Q: What does r²SCAN+U give for CrSnO4 in No. 12?
A: The net magnetization is 0.33 μB per atom.